DFT results

| Crystal | Theory | Work of separation [J m⁻²] | Shortest film–substrate distance [Å] | Interface dipole Δ [eV] |
|---|---|---|---|---|
| F-43m AlP(110) on Pm-3m TlBr(110), fit 2 | r²SCAN+rVV10 | 0.838 | 2.45 | 1.04 |